Computed values

W2C in P-31m was studied in DFT (PBEsol), where its density of states within about 0.4 eV of the Fermi level equals 0.563 states/eV per atom.
Within AM05, A15 Ta₃Au (remark: doubtful) is found to have a density of states within about 0.4 eV of the Fermi level of 1.081 states/eV per atom.